First-principles data

1. zincite (ZnO), Ru on the Zn site (RuZn): HSE06 hybrid DFT zero-phonon line energy E_ZPL for capture of a hole by the defect with charge +1 1.81 eV, dFC (hole capture, initial charge state +1) 1.11 eV, average phonon energy ⟨ħω⟩ for hole trapping at a defect of charge +1 65 meV, lower-bound estimate of the Huang–Rhys parameter S for hole trapping in charge state +1 17.2, classical nonradiative hole-trapping barrier (defect charge +1 before capture) 0.11 eV, peak emission energy Eem for hole capture at charge +1 (if radiative) 0.70 eV
2. Pb2ZrTiO6 (R3m), Re on the Zr site (ReZr): r2SCAN with HSE06 band edges (remark: a charge may not be stable) 0–0 transition energy for electron capture starting from charge state +3 1.97 eV, reorganization energy for electron capture by the q = +3 defect 0.72 eV, mean phonon energy of the q → q − 1 electron-capture transition with q = +3 78 meV, classical electron capture barrier ΔEb (initial charge +3) 0.54 eV, full width at half maximum of the emission band at 300 K for electron capture at charge +3 0.59 eV
3. MgZn3Se4 (P-43m), Ru interstitial defect (Ru(i)), ordered phase of the alloy: HSE06 hybrid DFT (remark: a lower state may be missing; this method missed its lab check on levels) 0–0 transition energy for electron capture starting from charge state +2 1.58 eV, reorganization energy for electron capture by the q = +2 defect 0.53 eV, mean phonon energy of the q → q − 1 electron-capture transition with q = +2 20 meV, lower limit on the Huang–Rhys factor for electron capture by a center of charge +2 26.5, classical electron capture barrier ΔEb (initial charge +2) 0.53 eV, photoluminescence peak energy for radiative recombination of a conduction-band electron with the defect in charge state +2 1.05 eV
4. Mg3CdTe4 (P-43m), Fe on the Mg site (FeMg), ordered phase of the alloy: HSE06 hybrid DFT (remark: this method missed its lab check on levels) 0–0 transition energy for electron capture starting from charge state +1 2.49 eV, reorganization energy for electron capture by the q = +1 defect 0.27 eV, mean phonon energy of the q → q − 1 electron-capture transition with q = +1 23 meV, lower limit on the Huang–Rhys factor for electron capture by a center of charge +1 11.4, classical electron capture barrier ΔEb (initial charge +1) 4.63 eV, photoluminescence peak energy for radiative recombination of a conduction-band electron with the defect in charge state +1 2.22 eV
5. Zn4SeS3 (P-43m), Ag on the Zn site (AgZn), ordered phase of the alloy: r2SCAN with HSE06 band edges + a polaron self-interaction correction (remark: this method missed its lab check on levels) 0–0 transition energy for electron capture starting from charge state 0 2.11 eV, reorganization energy for electron capture by the q = 0 defect 0.23 eV, mean phonon energy of the q → q − 1 electron-capture transition with q = 0 29 meV, lower limit on the Huang–Rhys factor for electron capture by a center of charge 0 7.9, classical electron capture barrier ΔEb (initial charge 0) 3.89 eV, full width at half maximum of the emission band at 300 K for electron capture at charge 0 0.27 eV
6. Ga3AlP4 (P-43m), Au interstitial defect (Au(i)), ordered phase of the alloy: r2SCAN with HSE06 band edges (remark: a lower state may be missing) zero-phonon line energy E_ZPL for capture of a hole by the defect with charge -1 1.52 eV, dFC (hole capture, initial charge state -1) 0.31 eV, average phonon energy ⟨ħω⟩ for hole trapping at a defect of charge -1 29 meV, lower-bound estimate of the Huang–Rhys parameter S for hole trapping in charge state -1 10.8, classical nonradiative hole-trapping barrier (defect charge -1 before capture) 1.19 eV, photoluminescence linewidth at 300 K for recombination of a valence-band hole with the defect in charge state -1 0.31 eV
7. Al2SbAs (P-4m2), H on the As site (HAs), ordered phase of the alloy: r2SCAN+rVV10 with HSE06 band edges (remark: a lower state may be missing) 0–0 transition energy for electron capture starting from charge state +2 0.72 eV, reorganization energy for electron capture by the q = +2 defect 0.44 eV, mean phonon energy of the q → q − 1 electron-capture transition with q = +2 23 meV, lower limit on the Huang–Rhys factor for electron capture by a center of charge +2 18.7, classical electron capture barrier ΔEb (initial charge +2) 0.05 eV
8. zincblende CdTe, Rh on the Cd site (RhCd): r2SCAN+rVV10 with HSE06 band edges 0–0 transition energy for electron capture starting from charge state +1 1.28 eV, reorganization energy for electron capture by the q = +1 defect 0.14 eV, mean phonon energy of the q → q − 1 electron-capture transition with q = +1 16 meV, lower limit on the Huang–Rhys factor for electron capture by a center of charge +1 8.7, classical electron capture barrier ΔEb (initial charge +1) 2.32 eV, full width at half maximum of the emission band at 300 K for electron capture at charge +1 0.20 eV
9. Ge4Se3S (P-1), Nb on the Ge site (NbGe), ordered alloy, 2i site coordinated by 1 S and 2 Se, mean distance 2.53 Å: DD-RSH-CAM 0–0 transition energy for electron capture starting from charge state +1 0.84 eV, reorganization energy for electron capture by the q = +1 defect 0.52 eV, classical electron capture barrier ΔEb (initial charge +1) 0.05 eV
10. YAl3N4 (Cm), Cd on the Al site (CdAl), alloy with ordered site occupancy, 2a crystallographic site with 4 adjacent nitrogen atoms, 1.96 Å away on average: DD-RSH-CAM (remark: a lower state may be missing; this method missed its lab check on levels) 0–0 transition energy for electron capture starting from charge state 0 3.12 eV, reorganization energy for electron capture by the q = 0 defect 0.67 eV, mean phonon energy of the q → q − 1 electron-capture transition with q = 0 66 meV, lower limit on the Huang–Rhys factor for electron capture by a center of charge 0 10.2, classical electron capture barrier ΔEb (initial charge 0) 2.24 eV, photoluminescence peak energy for radiative recombination of a conduction-band electron with the defect in charge state 0 2.45 eV
11. GaAlSb2 (P-4m2), Rh on Ga's site, an ordered alloy: DD-RSH-CAM (remark: a lower state may be missing; a charge may not be stable) 0–0 transition energy for electron capture starting from charge state +1 0.93 eV
12. Al7BN8 (Cm), Li on B's site, an ordered alloy: HSE06 hybrid DFT 0–0 transition energy for electron capture starting from charge state -1 3.69 eV, reorganization energy for electron capture by the q = -1 defect 0.83 eV, mean phonon energy of the q → q − 1 electron-capture transition with q = -1 79 meV, lower limit on the Huang–Rhys factor for electron capture by a center of charge -1 10.5, classical electron capture barrier ΔEb (initial charge -1) 2.45 eV, photoluminescence peak energy for radiative recombination of a conduction-band electron with the defect in charge state -1 2.86 eV
13. zincblende ZnS (F-43m), C interstitial defect (C(i)): HSE06 hybrid DFT (remark: a lower state may be missing; this method missed its lab check on levels) 0–0 transition energy for electron capture starting from charge state +1 1.96 eV, reorganization energy for electron capture by the q = +1 defect 0.58 eV, mean phonon energy of the q → q − 1 electron-capture transition with q = +1 55 meV, lower limit on the Huang–Rhys factor for electron capture by a center of charge +1 10.7, classical electron capture barrier ΔEb (initial charge +1) 0.81 eV, photoluminescence peak energy for radiative recombination of a conduction-band electron with the defect in charge state +1 1.38 eV
14. In3AlAs4 (P-43m), Pt on the In site (PtIn), ordered phase of the alloy: HSE06 hybrid DFT zero-phonon line energy E_ZPL for capture of a hole by the defect with charge -1 0.63 eV
15. InAl3As4 (P-43m), vanadium on the In site, ordered phase of the alloy: r2SCAN with HSE06 band edges (remark: this method missed its lab check on levels) zero-phonon line energy E_ZPL for capture of a hole by the defect with charge -1 1.70 eV, dFC (hole capture, initial charge state -1) 0.16 eV, average phonon energy ⟨ħω⟩ for hole trapping at a defect of charge -1 28 meV, lower-bound estimate of the Huang–Rhys parameter S for hole trapping in charge state -1 5.5, classical nonradiative hole-trapping barrier (defect charge -1 before capture) 3.78 eV, photoluminescence linewidth at 300 K for recombination of a valence-band hole with the defect in charge state -1 0.22 eV
16. monoclinic As2Se3 (P21/c), Ni interstitial defect (Ni(i)): r2SCAN+rVV10 with HSE06 band edges (remark: a lower state may be missing; a charge may not be stable) 0–0 transition energy for electron capture starting from charge state +1 1.26 eV, reorganization energy for electron capture by the q = +1 defect 0.88 eV
17. GaAl3P4 (P-43m), Na on the Ga site (NaGa), ordered phase of the alloy: DD-RSH-CAM 0–0 transition energy for electron capture starting from charge state -1 1.37 eV, reorganization energy for electron capture by the q = -1 defect 0.34 eV, mean phonon energy of the q → q − 1 electron-capture transition with q = -1 37 meV, lower limit on the Huang–Rhys factor for electron capture by a center of charge -1 9.2, classical electron capture barrier ΔEb (initial charge -1) 0.79 eV, photoluminescence peak energy for radiative recombination of a conduction-band electron with the defect in charge state -1 1.03 eV
18. ferroelectric LiTaO3 (R3c), Cu on Ta's site: HSE06 hybrid DFT (remark: this method missed its lab check on levels) 0–0 transition energy for electron capture starting from charge state -2 3.20 eV, reorganization energy for electron capture by the q = -2 defect 1.05 eV, mean phonon energy of the q → q − 1 electron-capture transition with q = -2 86 meV, lower limit on the Huang–Rhys factor for electron capture by a center of charge -2 12.2, classical electron capture barrier ΔEb (initial charge -2) 1.10 eV, photoluminescence peak energy for radiative recombination of a conduction-band electron with the defect in charge state -2 2.15 eV
19. Al8SbAs7 (F-43m), Mo on Al's site, an ordered alloy, on the 16e site with 3 As + 1 Sb neighbours at a mean 2.49 Å: r2SCAN with HSE06 band edges zero-phonon line energy E_ZPL for capture of a hole by the defect with charge 0 1.13 eV, dFC (hole capture, initial charge state 0) 0.21 eV, average phonon energy ⟨ħω⟩ for hole trapping at a defect of charge 0 27 meV, lower-bound estimate of the Huang–Rhys parameter S for hole trapping in charge state 0 7.9, classical nonradiative hole-trapping barrier (defect charge 0 before capture) 0.97 eV, photoluminescence linewidth at 300 K for recombination of a valence-band hole with the defect in charge state 0 0.26 eV
20. α-SnO (P4/nmm), As interstitial defect (As(i)): DD-RSH-CAM (remark: an unsure finite-size correction; a lower state may be missing; this method missed its lab check on levels) 0–0 transition energy for electron capture starting from charge state 0 0.35 eV, reorganization energy for electron capture by the q = 0 defect 0.49 eV, mean phonon energy of the q → q − 1 electron-capture transition with q = 0 39 meV, lower limit on the Huang–Rhys factor for electron capture by a center of charge 0 12.7, classical electron capture barrier ΔEb (initial charge 0) 0.01 eV
21. rhombohedral LaAlO3 (R-3c), Be on La's site: DD-RSH-CAM (remark: a charge may not be stable; this method missed its lab check on levels) 0–0 transition energy for electron capture starting from charge state 0 4.97 eV, reorganization energy for electron capture by the q = 0 defect 1.38 eV, mean phonon energy of the q → q − 1 electron-capture transition with q = 0 65 meV, lower limit on the Huang–Rhys factor for electron capture by a center of charge 0 21.3, classical electron capture barrier ΔEb (initial charge 0) 2.34 eV, photoluminescence peak energy for radiative recombination of a conduction-band electron with the defect in charge state 0 3.59 eV
22. rhombohedral Bi2Te3, Ti interstitial defect (Ti(i)): r2SCAN+rVV10 with HSE06 band edges (remark: a lower state may be missing; this method missed its lab check on levels) 0–0 transition energy for electron capture starting from charge state +3 0.49 eV, reorganization energy for electron capture by the q = +3 defect 0.08 eV, full width at half maximum of the emission band at 300 K for electron capture at charge +3 0.15 eV
23. Ga7AlAs8 (F-43m), Au on the Ga site (AuGa), alloy with ordered site occupancy, 4a crystallographic site with 4 adjacent arsenic atoms, 2.46 Å away on average: DD-RSH-CAM (remark: may be too deep) zero-phonon line energy E_ZPL for capture of a hole by the defect with charge -2 0.93 eV, dFC (hole capture, initial charge state -2) 0.12 eV, average phonon energy ⟨ħω⟩ for hole trapping at a defect of charge -2 24 meV, lower-bound estimate of the Huang–Rhys parameter S for hole trapping in charge state -2 5.1, classical nonradiative hole-trapping barrier (defect charge -2 before capture) 1.32 eV, peak emission energy Eem for hole capture at charge -2 (if radiative) 0.81 eV
24. ZnTe (F-43m), Br on Te's site: r2SCAN+rVV10 with HSE06 band edges (remark: this method missed its lab check on levels) zero-phonon line energy E_ZPL for capture of a hole by the defect with charge -1 1.42 eV, dFC (hole capture, initial charge state -1) 0.52 eV, average phonon energy ⟨ħω⟩ for hole trapping at a defect of charge -1 18 meV, classical nonradiative hole-trapping barrier (defect charge -1 before capture) 0.39 eV, photoluminescence linewidth at 300 K for recombination of a valence-band hole with the defect in charge state -1 0.39 eV
25. tetragonal BaTiO3, Ag interstitial defect (Ag(i)): DD-RSH-CAM (remark: the perfect host is probably unstable at 0 K; a lower state may be missing; this method missed its lab check on levels) zero-phonon line energy E_ZPL for capture of a hole by the defect with charge +1 2.34 eV, dFC (hole capture, initial charge state +1) 1.07 eV, average phonon energy ⟨ħω⟩ for hole trapping at a defect of charge +1 61 meV, lower-bound estimate of the Huang–Rhys parameter S for hole trapping in charge state +1 17.5, classical nonradiative hole-trapping barrier (defect charge +1 before capture) 0.38 eV, peak emission energy Eem for hole capture at charge +1 (if radiative) 1.28 eV
26. CuAu-ordered GaAlAs2 (P-4m2), K on the Al site (KAl), ordered phase of the alloy: HSE06 hybrid DFT 0–0 transition energy for electron capture starting from charge state -1 0.86 eV, reorganization energy for electron capture by the q = -1 defect 0.37 eV, mean phonon energy of the q → q − 1 electron-capture transition with q = -1 21 meV, lower limit on the Huang–Rhys factor for electron capture by a center of charge -1 17.7, classical electron capture barrier ΔEb (initial charge -1) 0.16 eV, photoluminescence peak energy for radiative recombination of a conduction-band electron with the defect in charge state -1 0.49 eV
27. MgAl2O4 spinel, Ru interstitial defect (Ru(i)): r2SCAN with HSE06 band edges (remark: a lower state may be missing; an unsure finite-size correction) 0–0 transition energy for electron capture starting from charge state +3 4.49 eV, reorganization energy for electron capture by the q = +3 defect 0.91 eV, mean phonon energy of the q → q − 1 electron-capture transition with q = +3 87 meV, classical electron capture barrier ΔEb (initial charge +3) 3.50 eV, full width at half maximum of the emission band at 300 K for electron capture at charge +3 0.69 eV
28. Zn2SnO4 (P4122), Ta on Zn's site, on the 4a site with 6 O neighbours at a mean 2.13 Å: HSE06 hybrid DFT (remark: a lower state may be missing) zero-phonon line energy E_ZPL for capture of a hole by the defect with charge +2 3.10 eV, dFC (hole capture, initial charge state +2) 0.81 eV, average phonon energy ⟨ħω⟩ for hole trapping at a defect of charge +2 73 meV, lower-bound estimate of the Huang–Rhys parameter S for hole trapping in charge state +2 11.2, classical nonradiative hole-trapping barrier (defect charge +2 before capture) 1.62 eV, peak emission energy Eem for hole capture at charge +2 (if radiative) 2.29 eV
29. HfZrO4 (Cmmm), Ag on the Zr site (AgZr): r2SCAN with HSE06 band edges zero-phonon line energy E_ZPL for capture of a hole by the defect with charge -3 2.69 eV, dFC (hole capture, initial charge state -3) 0.79 eV, average phonon energy ⟨ħω⟩ for hole trapping at a defect of charge -3 71 meV, lower-bound estimate of the Huang–Rhys parameter S for hole trapping in charge state -3 11.1, classical nonradiative hole-trapping barrier (defect charge -3 before capture) 1.14 eV, photoluminescence linewidth at 300 K for recombination of a valence-band hole with the defect in charge state -3 0.60 eV
30. fluorite CaF2, Er on the Ca site (ErCa): DD-RSH-CAM (remark: a lower state may be missing; this method missed its lab check on levels) zero-phonon line energy E_ZPL for capture of a hole by the defect with charge 0 11.88 eV, dFC (hole capture, initial charge state 0) 1.96 eV, average phonon energy ⟨ħω⟩ for hole trapping at a defect of charge 0 46 meV, lower-bound estimate of the Huang–Rhys parameter S for hole trapping in charge state 0 42.5, classical nonradiative hole-trapping barrier (defect charge 0 before capture) 12.54 eV, peak emission energy Eem for hole capture at charge 0 (if radiative) 9.91 eV
31. C-type Dy2O3, Au interstitial defect (Au(i)): r2SCAN with HSE06 band edges (remark: a lower state may be missing; the carriers may be the host's own; an unsure finite-size correction) 0–0 transition energy for electron capture starting from charge state +3 4.25 eV, reorganization energy for electron capture by the q = +3 defect 1.31 eV, mean phonon energy of the q → q − 1 electron-capture transition with q = +3 63 meV, lower limit on the Huang–Rhys factor for electron capture by a center of charge +3 20.8, classical electron capture barrier ΔEb (initial charge +3) 1.65 eV, full width at half maximum of the emission band at 300 K for electron capture at charge +3 0.74 eV
32. rutile GeO2, Sr on the Ge site (SrGe): DD-RSH-CAM (remark: a charge may not be stable) 0–0 transition energy for electron capture starting from charge state -1 3.11 eV, reorganization energy for electron capture by the q = -1 defect 1.61 eV, mean phonon energy of the q → q − 1 electron-capture transition with q = -1 66 meV, lower limit on the Huang–Rhys factor for electron capture by a center of charge -1 24.5, classical electron capture barrier ΔEb (initial charge -1) 0.35 eV, photoluminescence peak energy for radiative recombination of a conduction-band electron with the defect in charge state -1 1.50 eV